First-principles data

1. GaSb-I, ε_biax = +2% in the (001) plane: DFT-r2SCAN volume 29.5 Å³ per atom
2. CsScS2 [P63/mmc], -4.5% uniaxial strain along [1-100]: vdW-DF3-opt2 (remark: without LO-TO splitting) top optical phonon 371 cm⁻¹
3. RbCrF6 [#148]: DFT-HSE06 volume 16.4 Å³ per atom
4. NiAg [#166]: TM density of states within about 0.2 eV of the Fermi level 0.844 states/eV per atom, mean Fermi velocity 3.456 10⁵ m/s, spin polarisation near the Fermi level -59.73 %, largest spin moment on one atom 0.611 μB
5. B4N2PAs [#156]: PET-OMat-S (machine-learned potential) shear modulus (Hill average) 124.3 GPa, Young's modulus (Hill average) 306.8 GPa, elastic constant C11 304.9 GPa, elastic constant C12 129.2 GPa, elastic constant C13 87.02 GPa, elastic constant C33 550.8 GPa
6. TiGe [#63]: DFT-PBEsol electron-phonon coupling constant λ 0.202, electrons' mean free path at 300 K 8.425 nm
7. Ba2ErPO6 [#225]: DFT-PBEsol volume 12.6 Å³ per atom
8. MgLaZnIn [#216]: r2SCAN+SOC energy of formation -0.39 eV per atom
9. CdIr2Sn2 [#164]: DFT-PBEsol volume 19.1 Å³ per atom
10. FrGaO2 [#122], ε_biax = -3.6% in the (001) plane: DFT-PBEsol lowest optical phonon at the zone centre (negative if imaginary) 25.01 cm⁻¹, mean electronic relative permittivity 3.913, long-wavelength refractive index (mean over directions) 1.978, birefringence (extraordinary less ordinary index) -0.005
11. Nb3RuCN3 [#6], at the lattice parameters of Mo3RuCN3: AM05 theoretical band gap 0.00 eV
12. BaTiNb2O8 [#164]: DFT-PBEsol volume 16.7 Å³ per atom
13. Ni5Pb [#65]: rev-vdW-DF2 density of states within about 0.2 eV of the Fermi level 1.522 states/eV per atom, spin polarisation near the Fermi level -21.34 %, largest spin moment on one atom 0.125 μB
14. Cs2Na2OAt2 [I4/mmm]: SG4 volume 36.8 Å³ per atom
15. ordered LaIn0.5Al0.5 [#123]: DFT-PBEsol elastic Debye temperature 224.3 K
16. Ta2PtTi3 [#166]: PET-OMat-S (machine-learned potential) volume 17.0 Å³ per atom
17. TiNbP2 [#160]: SCAN energy of formation -1.09 eV per atom
18. Al2NP [#31], at p = 6 GPa: MS2 volume 13.9 Å³ per atom
19. Zr6CN5 [P-3m1], on the lattice of Ti6CN5: DFT-r2SCAN resistivity at 300 K 7.6 μΩ cm
20. VCr [Pm-3m]: PET-OMAD-S (machine-learned potential) volume 11.9 Å³ per atom
21. PdCu4As [F-43m]: DFT-PBEsol volume 13.0 Å³ per atom
22. ordered Mg0.2Zn0.8Se0.2Te0.8 [#160], at p = 4 GPa: DFT-HSE06 theoretical band gap 1.84 eV
23. SnBr2I2 [#15]: HSE06+D3(BJ) energy of formation -0.88 eV per atom
24. Ti2TaRh [P4/mmm]: DFT-PBEsol lowest optical phonon at the zone centre (negative if imaginary) 124.1 cm⁻¹, resistivity from phonons at 300 K (in the basal plane) 27.21 μΩ cm, resistivity from phonons at 300 K (along c) 54.87 μΩ cm, electron-phonon coupling constant λ 0.675, electrons' mean free path at 300 K 3.135 nm
25. Cr2Sn3Ge [Amm2]: DFT-HSE06 shear modulus (Hill average) 76.99 GPa, Young's modulus (Hill average) 191.0 GPa, highest zone-centre vibration of the computed cell 282.1 cm⁻¹, energy of mixing from CrSn2 and CrGe2 in the I4/mmm structure 50.00 meV/atom, Poisson's ratio (Hill average) 0.240, longitudinal speed of sound in a polycrystal 5.112 km/s
26. Cs2Pb2O3 [I213]: DFT-r2SCAN density 6.366 g/cm³, mean distance to the nearest neighbour 2.465 Å, lattice constant a 9.125 Å, mean distance from Cs to its 6 nearest neighbours 3.185 Å
27. ordered Sc0.4Ga0.6N [#44]: DFT-PBEsol lowest optical phonon at the zone centre (negative if imaginary) 113.9 cm⁻¹
28. Sr4ZnIn [#123], [001] axis strained uniaxially by -2.4%: DFT-r2SCAN (remark: without LO-TO splitting) top optical phonon 115 cm⁻¹
29. V5Pt [#65]: SevenNet-0 (machine-learned potential) shear modulus (Hill average) 41.65 GPa, Young's modulus (Hill average) 117.7 GPa, Poisson's ratio (Hill average) 0.412, longitudinal speed of sound in a polycrystal 5.571 km/s, transverse speed of sound in a polycrystal 2.151 km/s, elastic Debye temperature 302.5 K
30. AgLiIn2Se4 [#82], at the lattice parameters of NaLiIn2Se4: DD-r2SCANH theoretical smallest direct gap 2.015 eV
31. TlSnI3 [#148]: DFT-HSE06 volume 48.1 Å³ per atom
32. InSb3SSe5 [#8]: rVV10 (remark: doubtful: the gap is so narrow that the bands may be inverted) mean electron mass 0.28 electron masses